Computed values

Calculations on CuNiF4 (space group Pc) with r2SCAN+U yield a nearest-neighbour Cu–F distance of 1.87 Å and a nearest-neighbour Ni–F distance of 2.00 Å.

With DFT-r2SCAN, we obtain for ScHfSnC (space group P-3m1) a nearest-neighbour Sc–C distance of 2.28 Å, a nearest-neighbour Hf–C distance of 2.29 Å and a nearest-neighbour Hf–Sn distance of 3.07 Å.

Calculations on CrPd3H (space group Pm-3m) with DFT-r2SCAN yield a nearest-neighbour Pd–H distance of 1.98 Å and a nearest-neighbour Cr–Pd distance of 2.80 Å.

With DFT-r2SCAN, we obtain for CuCrHfS4 (space group Imma) a nearest-neighbour Cu–S distance of 2.28 Å, a nearest-neighbour Cr–S distance of 2.44 Å and a nearest-neighbour Hf–S distance of 2.53 Å.

Calculations on LaMgCo (space group Cmcm) with DFT-r2SCAN yield a Co–Co nearest-neighbor distance of 2.26 Å, a nearest-neighbour La–Co distance of 3.05 Å and a nearest-neighbour Mg–Co distance of 3.11 Å.

With DFT-r2SCAN, we obtain for YNb2Co2 (space group I4/mmm) a Co–Co nearest-neighbor distance of 2.40 Å, a nearest-neighbour Nb–Co distance of 2.47 Å and a nearest-neighbour Y–Nb distance of 3.24 Å.

With DFT-r2SCAN, we obtain for LaScO2Te (space group Cmcm) a nearest-neighbour Sc–O distance of 2.07 Å, a nearest-neighbour La–O distance of 2.43 Å and a nearest-neighbour La–Te distance of 3.33 Å.

Calculations on Sr4Bi2N (space group Cmmm) with r2SCAN+rVV10 yield a nearest-neighbour Sr–N distance of 2.51 Å and a nearest-neighbour Sr–Bi distance of 3.49 Å.

Calculations on MgHgBr4 (space group R-3m) with r2SCAN+rVV10 yield a nearest-neighbour Mg–Br distance of 2.70 Å and a nearest-neighbour Hg–Br distance of 2.81 Å.

Calculations on VCoPt2 (space group P4/mmm) with DFT-r2SCAN yield a nearest-neighbour Co–Pt distance of 2.69 Å and a nearest-neighbour V–Pt distance of 2.69 Å.

With DFT-r2SCAN, we obtain for Ca2Fe2As2N (space group C2/m) a nearest-neighbour Fe–N distance of 1.84 Å, a nearest-neighbour Fe–As distance of 2.42 Å and a nearest-neighbour Ca–N distance of 2.58 Å.

With r2SCAN+rVV10, we obtain for YAs3S6 (space group P21/m) a nearest-neighbour As–S distance of 2.26 Å and a nearest-neighbour Y–S distance of 2.75 Å.

Calculations on RbMnPaSe4 (space group P21/m) with r2SCAN+rVV10 yield a nearest-neighbour Mn–Se distance of 2.42 Å, a nearest-neighbour Pa–Se distance of 2.78 Å and a nearest-neighbour Rb–Se distance of 3.26 Å.

With DFT-r2SCAN, we obtain for Pd2PtCu6 (space group C2/m) a Cu–Cu nearest-neighbor distance of 2.56 Å, a nearest-neighbour Pd–Cu distance of 2.57 Å and a nearest-neighbour Pt–Cu distance of 2.59 Å.

Calculations on Au3In2Sn2 (space group C2/m) with DFT-r2SCAN yield a nearest-neighbour Au–Sn distance of 2.74 Å and a nearest-neighbour Au–In distance of 2.79 Å.

Calculations on Nb2RhTe6 (space group C2/m) with r2SCAN+rVV10 yield a nearest-neighbour Rh–Te distance of 2.63 Å and a nearest-neighbour Nb–Te distance of 2.75 Å.